{"compound": "a-InGaZnO4", "system": "O atom (bonded to 1 In, 1 Ga and 2 Zn; 2.70 Å from the defect) at interstitial H (charge -1; as a hydroxyl; nearest metals Ga at 2.7 Å, In at 2.8 Å, In at 2.8 Å, Zn at 2.9 Å and In at 2.9 Å)", "method": "LAK on r2SCAN geometries", "remark": "such values missed their lab check; a learned potential made the glass; it may ionize in a larger cell; metals trap two of the electrons, and in HSE06 such forms are almost never as stable as charge +1", "¹⁷O quadrupolar coupling constant C_Q [MHz]": -3.00}
{"compound": "amorphous SiO2 of ordinary density, built by bond switching", "system": "one Ne atom", "method": "rev-vdW-DF2 on r2SCAN+rVV10 geometries", "remark": "not checked against measurements; the glass is a bond-switching model", "ΔE_sol (free gas → lowest-energy site, negative if exothermic, median over 5 cells) [eV]": -0.11}